| formula | space group | system | functional | remark | result |
|---|---|---|---|---|---|
| niobium trialuminide | I4/mmm, No. 139 | Fe-on-Nb substitution | optB86b-vdW on r²SCAN geometries | not checked against measurements | heat of solution of iron (references: bulk Fe and bulk Nb) 1.43 eV |
| RhSi | Pnma | Ar trapped at a vacancy of Si, Ar next to 6 Rh and 4 Si, including the vacancy's formation, Ar taken from Ar gas, removed Si referred to the pure element | r2SCAN | not checked against measurements | heat of solution without zero-point correction 7.48 eV; heat of solution with zero-point correction 7.52 eV |
| Ta2C | P-3m1 | interstitial V | optB86b-vdW on r²SCAN geometries | not checked against measurements | dissolution energy of V, referenced to bulk V 5.38 eV |
| trinickel silicide | Pm-3m, No. 221 | Ca-on-Si substitution, chemical-potential range limited by precipitation of the pure elements or by vacancies forming spontaneously, without other compounds as competing phases | optB86b-vdW on r²SCAN geometries | not checked against measurements | heat of solution of bulk calcium at the Ni-rich limit 1.05 eV; heat of solution of bulk calcium at the Si-rich limit 2.86 eV |
| zirconium | P6_3/mmc, No. 194 | Ir on a lattice site | optB86b-vdW on r²SCAN geometries | not checked against measurements | dissolution energy of Ir, referenced to bulk Ir -0.69 eV |
| Mo3Al | Pm-3n, No. 223 | Pd-on-Al substitution, chemical-potential range limited by precipitation of the pure elements or by vacancies forming spontaneously, without other compounds as competing phases | optB86b-vdW on r²SCAN geometries | not checked against measurements | heat of solution of bulk palladium at the Mo-rich limit 0.34 eV; heat of solution of bulk palladium at the Al-rich limit 1.25 eV |
| trinickel aluminide | Pm-3m, No. 221 | bound S–vacancy pair, with the vacancy on the Ni site,, S coordination: 8 Ni + 4 Al, incl. E_f of the Ni vacancy, μ_S from S2(g), μ_Ni from elemental Ni | RPBE on rescaled r²SCAN geometries | not checked against measurements; run without spin, though r2SCAN would give the crystal moments | heat of solution without zero-point correction 0.03 eV; solution energy with zero-point vibrational energy (ZPVE) evaluated at the r2SCAN level 0.03 eV |
| V2AlC | P63/mmc | Ga on V's site | PBEsol on r²SCAN geometries | not checked against measurements | heat of solution of gallium (references: bulk Ga and bulk V) 2.88 eV |
| titanium carbide | Fm-3m, No. 225 | Rh-on-C substitution, chemical-potential range limited by precipitation of the pure elements or by vacancies forming spontaneously, without other compounds as competing phases | r2SCAN | not checked against measurements | heat of solution of bulk rhodium at the Ti-rich limit 4.28 eV; heat of solution of bulk rhodium at the C-rich limit 5.08 eV |
| glassy InGaZnO4 | - | one Ar atom, lowest-energy solute site in one amorphous cell, centred 2.29 Å from the nearest atom of the solute-free host, minimum solute–host separation r(Ar–Zn) = 2.83 Å | r²SCAN on r²SCAN+rVV10 geometries | not checked against measurements; a learned potential made the glass; bonds of the glass change | ΔE_sol (free gas → dissolved state, negative if exothermic) 0.83 eV |
| titanium monosilicide | Pnma, No. 62 | Li-on-Si substitution, chemical-potential range limited by precipitation of the pure elements or by vacancies forming spontaneously, without other compounds as competing phases | optB86b-vdW on r²SCAN geometries | not checked against measurements | heat of solution of bulk lithium at the Ti-rich limit 0.58 eV; heat of solution of bulk lithium at the Si-rich limit 2.13 eV |
| Ti2CN | I4_1/amd, No. 141 | bound O–vacancy pair, with the vacancy on the N site,, O coordinated by 6 Ti, vacancy formation energy included, O referenced to O2 gas and removed N to elemental N | PBEsol on rescaled r²SCAN geometries | not checked against measurements | heat of solution without zero-point correction -1.83 eV; solution energy with zero-point vibrational energy (ZPVE) evaluated at the r2SCAN level -1.81 eV |
| one additional W atom in normal-density a-SiO2 (bond-switching model) | - | q = +1, midgap Fermi level, mean over the most stable site in each supercell | r²SCAN+rVV10 on r²SCAN geometries | not checked against measurements; the glass is a bond-switching model | dissolution energy relative to bulk W 5.78 eV; E_sol vs. isolated W atom -2.58 eV |
| Ti2N | P42/mnm | P trapped at a vacancy of Ti, P next to 5 Ti and 1 N, host N displaced off the lattice sites, including the vacancy's formation, P taken from P2 gas, removed Ti referred to the pure element | PBEsol on rescaled r²SCAN geometries | not checked against measurements | heat of solution without zero-point correction 2.16 eV; solution energy with zero-point vibrational energy (ZPVE) evaluated at the r2SCAN level 2.19 eV |
| hafnium diboride | P6/mmm, No. 191 | Fe-on-B substitution, chemical-potential range limited by precipitation of the pure elements or by vacancies forming spontaneously, without other compounds as competing phases | RPBE on r²SCAN geometries | not checked against measurements; may not be converged with the cell's size | heat of solution of bulk iron at the Hf-rich limit 2.42 eV; heat of solution of bulk iron at the B-rich limit 3.88 eV |
| tin interstitial in hydrogenated SiCN glass, 21 at.% hydrogen | - | q = +4, midgap Fermi level, mean over the most stable site in each supercell | HSE06 on r²SCAN geometries | not checked against measurements; the glass is a bond-switching model; charge or spin leaves the guest in some cells; the guest binds to a flaw of the glass in some cells | E_sol vs. isolated Sn atom 1.80 eV |
| W_i in amorphous GeS2 | - | q = +4, midgap Fermi level, mean over the most stable site in each supercell | PBEsol on r²SCAN geometries | not checked against measurements; a learned potential made the glass; the guest binds to a flaw of the glass in some cells | dissolution energy relative to bulk W 3.49 eV; E_sol vs. isolated W atom -5.66 eV |
| rhodium aluminide | Pm-3m, No. 221 | K-on-Rh substitution | RPBE on r²SCAN geometries | not checked against measurements; may not be converged with the cell's size | heat of solution of potassium (references: bulk K and bulk Rh) 7.02 eV |
| iridium oxide | P4_2/mnm, No. 136 | bound Ar–vacancy pair, with the vacancy on the Ir site,, Ar coordination: 6 O, includes vacancy creation, reference states: gaseous Ar, pure element for removed Ir | RPBE on rescaled r²SCAN geometries | not checked against measurements | heat of solution without zero-point correction 7.50 eV; solution energy with zero-point vibrational energy (ZPVE) evaluated at the r2SCAN level 7.55 eV |
| diniobium nitride | P-31m, No. 162 | Au-on-Nb substitution | r2SCAN | not checked against measurements | heat of solution of gold (references: bulk Au and bulk Nb) 3.25 eV |
| W | Im-3m | La on W's site | PBEsol on r²SCAN geometries | not checked against measurements; may not be converged with the cell's size | dissolution energy of La, referenced to bulk La 3.72 eV |
| extra Ir atom in amorphous SiO2 with one OH group per six Si | - | q = 0, ensemble mean over amorphous models, lowest-energy site in each | r²SCAN+rVV10 on r²SCAN geometries | not checked against measurements; the glass is a bond-switching model | dissolution energy relative to bulk Ir 4.08 eV; E_sol vs. isolated Ir atom -3.50 eV |
| an extra Re atom in amorphous W4N | - | relaxed from the largest voids, mean over sites | r2SCAN | not checked against measurements; a learned potential made the glass | dissolution energy relative to bulk Re 1.25 eV |
| additional rhodium atom in an a-C:H matrix with 36 atomic percent hydrogen | - | q = +1, midgap Fermi level, mean over the most stable site in each supercell | r2SCAN | not checked against measurements; the glass is a bond-switching model; the glass settled further in some cells | dissolution energy relative to bulk Rh 2.69 eV; E_sol vs. isolated Rh atom -2.71 eV |